Calculated properties

Q: What does HSE give for Ta2VFeCo2 [C2/m]?
A: The enthalpy of formation is 0.2 eV/atom.

Task: estimate the PET-OMat-S (machine-learned potential) result for monoclinic BaAgBr3 [C2/m, No. 12].
Answer: enthalpy of formation -1.6 eV/atom

Task: estimate the GGA-PBEsol result for orthorhombic RbBa2TaO5 [Immm, No. 71].
Answer: enthalpy of formation -2.8 eV/atom

Q: What does mBEEF give for tetragonal Mg2PbZnSe4 [I-42m, No. 121]?
A: The enthalpy of formation is -0.9 eV/atom.

Task: estimate the r²SCAN result for orthorhombic SrCaIr2Fe2Si4 [C222, No. 21].
Answer: enthalpy of formation -0.6 eV/atom

Q: What does WC give for LaGaSe2 [R-3m]?
A: The enthalpy of formation is -1.3 eV/atom.

Q: What does PET-OMAD-S (machine-learned potential) give for triclinic ZnPbSn2P3Sb [P1, No. 1]?
A: The enthalpy of formation is 0.1 eV/atom.

Task: estimate the optB88-vdW result for tetragonal Ta4Rh [I4/m, No. 87].
Answer: enthalpy of formation -0.2 eV/atom

Task: estimate the LAK result for orthorhombic In6NPSb4 [Pmm2, No. 25] (remark: doubtful: it includes the strain energy of another functional's geometry).
Answer: enthalpy of formation -0.2 eV/atom

Task: estimate the MACE-MPA-0+D3(BJ) (machine-learned potential) result for tetragonal BeZn3S4 [P-4m2, No. 115].
Answer: enthalpy of formation -0.9 eV/atom

Q: What does RPA@r²SCAN give for trigonal B3N2Sb [P3m1, No. 156]?
A: The enthalpy of formation is 0.1 eV/atom.

Task: estimate the DFT-LDA result for rhombohedral BiSb3S2Te4 [R3m, No. 160].
Answer: enthalpy of formation -0.2 eV/atom

Task: estimate the GGA-PBEsol result for tetragonal TaCuSi2 [P4/nmm, No. 129].
Answer: enthalpy of formation -0.4 eV/atom

Q: What does GGA-PBEsol give for orthorhombic CaPd2 [Imma, No. 74]?
A: The enthalpy of formation is -0.5 eV/atom.

Task: estimate the HSE result for orthorhombic SrIn5Pd2 [Immm, No. 71].
Answer: enthalpy of formation -0.6 eV/atom

Task: estimate the HSE result for orthorhombic ordered Ga0.8In0.2N [Immm, No. 71].
Answer: enthalpy of formation 0.0 eV/atom

Task: estimate the r²SCAN result for V4ZnC2S [P-6m2].
Answer: enthalpy of formation -0.7 eV/atom

Q: What does r²SCAN give for Li2SiSSe2 [Cmc21]?
A: The enthalpy of formation is -1.1 eV/atom.

Task: estimate the MACE-MPA-0 (machine-learned potential) result for HfZr2O3 [P-62c].
Answer: enthalpy of formation -2.5 eV/atom

Task: estimate the SevenNet-l3i5 (machine-learned potential) result for tetragonal InB4N5 [I-4m2, No. 119].
Answer: enthalpy of formation -0.6 eV/atom

Q: What does GGA-PBEsol give for CdHgZn3S5 [R3m]?
A: The enthalpy of formation is -0.6 eV/atom.

Q: What does MS1 give for orthorhombic TaAl [Cmmm, No. 65]?
A: The enthalpy of formation is -0.2 eV/atom.
Experiment gives TaAl (phase not stated) a formation enthalpy of -19.2 kcal/mol (298 K).

Task: estimate the HSE result for monoclinic CsSnH2Br [Cm, No. 8].
Answer: enthalpy of formation -0.5 eV/atom

Task: estimate the r²SCAN result for Ga2S5 [I4/m].
Answer: enthalpy of formation -0.4 eV/atom

Q: What does r²SCAN+SOC give for trigonal Ti5MoC3N3 [P3m1, No. 156]?
A: The enthalpy of formation is -1.3 eV/atom.

Q: What does optB86b-vdW give for cubic PtPd6Au [Fm-3m, No. 225]?
A: The enthalpy of formation is 0.0 eV/atom.

Task: estimate the DFT-LDA result for Al3GaTiO8 [Cm] (remark: doubtful: it includes the strain energy of another functional's geometry).
Answer: enthalpy of formation -3.1 eV/atom

Q: What does PET-OMat-S (machine-learned potential) give for tetragonal Hf2ZrRh [P4/mmm, No. 123]?
A: The enthalpy of formation is -0.5 eV/atom.

Q: What does SevenNet-l3i5 (machine-learned potential) give for tetragonal IrCoNi2Si2 [P4mm, No. 99]?
A: The enthalpy of formation is -0.5 eV/atom.

Q: What does vdW-DF-cx give for cubic LiZrRuAs [F-43m, No. 216]?
A: The enthalpy of formation is -0.6 eV/atom.

Q: What does GGA-PBEsol give for monoclinic Ca6STeSe4 [C2/m, No. 12]?
A: The enthalpy of formation is -2.0 eV/atom.

Q: What does GGA-PBEsol give for trigonal CsNaZn2P2 [P-3m1, No. 164]?
A: The enthalpy of formation is -0.4 eV/atom.